Simulation summary

PW6B95-D3(BJ)//ωB97X-D3(BJ) gives the insertion reaction IrCl(CO)3 + SiF2 → Ir(SiClF2)(CO)3 in the gas phase (remark: the same calculation in ωB97M-V missed its lab check on transition metals' reaction enthalpies) a ΔHr(T = 298 K) of -211.7 kJ/mol.
PW6B95-D3(BJ)//ωB97X-D3(BJ) gives the gas-phase ligand-exchange reaction TaH2Br3 + SiH4 → TaH3Br2 + SiH3Br (remark: not checked against measurements) a ΔHr(T = 298 K) of 77.2 kJ/mol.
ωB97M-V//ωB97X-D3(BJ) gives the gas-phase abstraction Cu(P(CH3)3)(acac) + O → Cu(CH3C(O)CHC(CH2)O)(P(CH3)3) + OH (acac: acetylacetonate) (remark: this method missed its lab check on transition metals' reaction enthalpies) a ΔHr(T = 298 K) of -33.5 kJ/mol, a ΔG of reaction at 100 °C and 1 bar of -43.0 kJ/mol, a ΔG of reaction at 200 °C and 1 bar of -46.0 kJ/mol, a ΔG of reaction at 300 °C and 1 bar of -49.2 kJ/mol and a ΔG of reaction at 400 °C and 1 bar of -52.4 kJ/mol.
r²SCAN-D4//ωB97X-D3(BJ) predicts that the gas-phase abstraction Pt(CH3)2(cod) + F → Pt(cyclo[CH2CH2CHCHCH2CHCHCH])(CH3)2 + HF (cod: 1,5-cyclooctadiene) (remark: the same calculation in ωB97M-V missed its lab check on transition metals' reaction enthalpies) has a ΔHr(T = 298 K) of -204.6 kJ/mol.
PBE0-D3(BJ)//ωB97X-D3(BJ) gives the gas-phase protolysis YCp3 + N2H4 → Y(NH2NH)Cp2 + CpH (remark: the same calculation in ωB97M-V missed its lab check on transition metals' reaction enthalpies) a ΔHr(T = 298 K) of 46.1 kJ/mol.
PW6B95-D3(BJ)//ωB97X-D3(BJ) predicts that the gas-phase ligand exchange Ti(CH3)2CpCl + Al(CH3)3 → Ti(CH3)3Cp + Al(CH3)2Cl (remark: not checked against measurements) has a ΔHr(T = 298 K) of 34.0 kJ/mol.
r²SCAN-D4//ωB97X-D3(BJ) gives the gas-phase ligand exchange PtH(CH3)(1,5-cyclooctadiene) + BH3 → PtH2(1,5-cyclooctadiene) + BH2CH3 (cod: 1,5-cyclooctadiene) (remark: not checked against measurements) a ΔHr(T = 298 K) of -58.7 kJ/mol.
r²SCAN-D4//ωB97X-D3(BJ) predicts that the Ta(N(CH3)2)4(SiH3) + SiH3N(CH3)2 product channel of the gas-phase Ta(N(CH3)2)5 + Si2H6 reaction (remark: not checked against measurements) has a ΔHr(T = 298 K) of 21.9 kJ/mol.
PBE0-D3(BJ)//ωB97X-D3(BJ) predicts that Cu(iPr-amd) + Cl → Cu(CH3CH(CH3)NC(CH2)NCH(CH3)CH3) + HCl in the gas phase (iPr-amd: N,N'-diisopropylacetamidinate) (remark: the same calculation in ωB97M-V missed its lab check on transition metals' reaction enthalpies) has a ΔHr(T = 298 K) of -34.7 kJ/mol.
PBE0-D3(BJ)//ωB97X-D3(BJ) gives the gas-phase ligand transfer Sn(N(CH3)2)4 + Si2H6 -> SnH(N(CH3)2)3 + CH3N(CH3)SiH2SiH3 (remark: not checked against measurements) a ΔHr(T = 298 K) of -39.3 kJ/mol.
PW6B95-D3(BJ)//ωB97X-D3(BJ) predicts that the gas-phase ligand exchange Rh(C2H5)2Cl + Zn(C2H5)2 → Rh(C2H5)3 + Zn(C2H5)Cl (remark: not checked against measurements) has a ΔHr(T = 298 K) of -53.4 kJ/mol.
PBE0-D3(BJ)//ωB97X-D3(BJ) predicts that the gas-phase protolysis Hf(CH3O)I3 + CH3OH → Hf(CH3O)2I2 + HI (remark: the same calculation in ωB97M-V missed its lab check on transition metals' reaction enthalpies) has a ΔHr(T = 298 K) of -1.3 kJ/mol.
PBE0-D3(BJ)//ωB97X-D3(BJ) (ωB97X-V for some structures) gives gas-phase CH3OH addition to MoO2(acac)2 forming MoO(CH3O)(acac)2(OH) (acac: acetylacetonate) (remark: not checked against measurements) a ΔHr(T = 298 K) of 4.8 kJ/mol.
PBE0-D3(BJ)//ωB97X-D3(BJ) predicts that the gas-phase protolysis Sc(OH)2Cl + H2O → Sc(OH)3 + HCl (remark: the same calculation in ωB97M-V missed its lab check on transition metals' reaction enthalpies; a structure keeps a stray imaginary mode) has a ΔHr(T = 298 K) of 53.0 kJ/mol.
PW6B95-D3(BJ)//ωB97X-D3(BJ) gives the gas-phase ligand-exchange reaction WHF5 + AlH3 → WH2F4 + AlH2F (remark: not checked against measurements) a ΔHr(T = 298 K) of -99.1 kJ/mol.
ωB97M-V//ωB97X-D3(BJ) predicts that the gas-phase protolysis of dicarbonyl(cyclopentadienyl)rhodium(I) with CH3SH to Rh(CH3S)(CO)2 + CpH (remark: this method missed its lab check on transition metals' reaction enthalpies) has a ΔHr(T = 298 K) of 103.1 kJ/mol, a ΔG of reaction at 100 °C and 1 bar of 103.7 kJ/mol, a ΔG of reaction at 200 °C and 1 bar of 103.8 kJ/mol, a ΔG of reaction at 300 °C and 1 bar of 104.1 kJ/mol and a ΔG of reaction at 400 °C and 1 bar of 104.4 kJ/mol.